Simulation summary

N(CH3)3 overlayer on the Al/Cu-terminated θ-CuAl2(101) surface, simulation cell of 1.41 nm² in the surface plane; optB88-vdW//rev-vdW-DF2 (remark: not checked against measurements); average E_ads at 0.7 adsorbates/nm², negative for exothermic adsorption -1.10 eV; average E_ads at 1.4 adsorbates/nm², negative for exothermic adsorption -1.02 eV; average E_ads at 2.1 adsorbates/nm², negative for exothermic adsorption -0.92 eV; average E_ads at 2.8 adsorbates/nm², negative for exothermic adsorption -0.87 eV
AlCl adsorbed on Rh(100), simulation cell of 1.16 nm² in the surface plane; r2SCAN+rVV10//rev-vdW-DF2 (remark: not checked against measurements; the surface itself rearranges); average E_ads at 12.9 adsorbates/nm², negative for exothermic adsorption -3.68 eV
MoO2 adsorbed on Mo(111), simulation cell of 1.2 nm² in the surface plane; optB88-vdW//rev-vdW-DF2 (remark: not checked against measurements); average E_ads at 8.3 adsorbates/nm², negative for exothermic adsorption -6.19 eV; average E_ads at 10.0 adsorbates/nm², negative for exothermic adsorption -5.98 eV; average E_ads at 10.8 adsorbates/nm², negative for exothermic adsorption -5.84 eV; average E_ads at 11.6 adsorbates/nm², negative for exothermic adsorption -5.62 eV
NO-covered Al-terminated NiAl(100), simulation cell of 1.0 nm² in the surface plane; rev-vdW-DF2 (remark: not checked against measurements; the surface itself rearranges; at best metastable in rev-vdW-DF2); average E_ads at 11.0 adsorbates/nm², negative for exothermic adsorption -3.33 eV
adlayer of vtms on Al/Cu-terminated η2-CuAl(001) (axes b < c < a), 1.48 nm² cell, vtms: vinyltrimethylsilane, SiC5H12; r2SCAN+rVV10//rev-vdW-DF2 (remark: not checked against measurements; the surface itself rearranges; a forced packing, past saturation); average E_ads at 3.4 adsorbates/nm², negative for exothermic adsorption -0.81 eV
layer of adsorbed CH3 on Al-terminated D0₂₃-ZrAl3(110), simulation cell of 1.47 nm² in the surface plane; optB88-vdW//rev-vdW-DF2 (remark: not checked against measurements; the surface itself rearranges); average E_ads at 6.8 adsorbates/nm², negative for exothermic adsorption -2.05 eV; average E_ads at 10.2 adsorbates/nm², negative for exothermic adsorption -1.86 eV
Ti5Si3(0001) slab with Si/Ti termination and a CO adsorbate layer, simulation cell of 1.44 nm² in the surface plane; r2SCAN+rVV10//rev-vdW-DF2 (remark: not checked against measurements; run without spin, with rev-vdW-DF2's change with spin added; the program warned about an electronic state); average E_ads at 0.7 adsorbates/nm², negative for exothermic adsorption -2.76 eV